First-principles data

Within DFT (PBEsol), a thin (100)-oriented layer of Pd8Ag (~8 Å thick ({110} of the parent cubic lattice)) is found to have an E_vac − E_F of 4.81 eV.